Within r²SCAN, Ba2Mg4Ga3Al (P-4m2) is found to have a spectral reflectance R(λ) at 450 nm of 51 %, a spectral reflectance R(λ) at 550 nm of 50 %, a spectral reflectance R(λ) at 633 nm of 48 % and a spectral reflectance R(λ) at 650 nm of 47 %.
Within r²SCAN+U, monoclinic F5 Lu1 Mn1 (C2/c) is found to have a V/N of 16 Å^3/atom.
YTaC2 (R-3m) was studied in r²SCAN, where its N(EF) including spin-orbit coupling equals 0.15 per eV per atom and its cohesive energy including spin-orbit coupling equals 7.33 eV/atom.
Within r²SCAN, orthorhombic Si2 Sr1 Zn1 (Cmcm) is found to have a Vzz(Sr) of -1.86 ×10²¹ V/m², an EFG asymmetry (Sr) of 0.33, a magnitude of the Sr quadrupole coupling constant of 13.7 MHz, a highest ν_NQR(Sr) of 2.26 MHz, a Vzz(Zn) of 2.14 ×10²¹ V/m² and an EFG asymmetry (Zn) of 0.70.
Within r²SCAN, hexagonal Be1 Li6 O4 (P6_3mc) is found to have a m*_DOS (electrons) of 1.0 m₀, an effective density of states for electrons at T = 300 K of 2.6e+19 per cm³, an energy separation between the two lowest conduction bands of 1.47 eV, a valence-band hole effective mass of 3.5 m₀, a DOS effective mass m*_DOS (holes) of 6.4 m₀ and a NV (300 K) of 4.1e+20 per cm³.
Within r²SCAN+rVV10 shifted to the HSE06 gap, triclinic C18H21O6P (P1) is found to have a long-wavelength refractive index of 1.66, an ε_inf of 2.76, an index of refraction at 589 nm of 1.69, a zero-frequency electronic birefringence Δn(0) of 0.182, a birefringence at a wavelength of 589 nm of 0.200 and an Abbe number of 35.
Within r²SCAN, trigonal Cu2 F9 Li1 Rb3 (P-3m1) is found to have an average Bader charge of Rb of 0.90 e, an average Bader charge of Li of 0.93 e, an average Bader charge of Cu of 1.58 e and an average Bader charge of F of -0.76 e.
Within r²SCAN, tetragonal Cr1 Zn8 (I4/mmm) is found to have a formation energy of 0.0 eV/atom.
Zr2RuAl3 (P63/mmc) was studied in r²SCAN, where its volume-normalized absorption cross section of a small nanosphere in water (400–700 nm) equals 14 μm²/μm³ and its volume-normalized absorption cross section of a small nanosphere in water (700–1350 nm) equals 4.1 μm²/μm³.
tetragonal B2 C2 Ca1 (P4/mbm) was studied in r²SCAN, where its ε2^inter(3 eV) equals 4.2 and its ε2^inter(5 eV) equals 2.9.
rhombohedral Al2 Sc5 (R-3m) was studied in r²SCAN, where its net magnetic moment μ equals 0.0 μ_B/atom.
Within r²SCAN, monoclinic Al2 Au8 Bi1 (C2/m) is found to have a magnitude of the Bi quadrupole coupling constant of 189 MHz and a highest ν_NQR(Bi) of 31.2 MHz.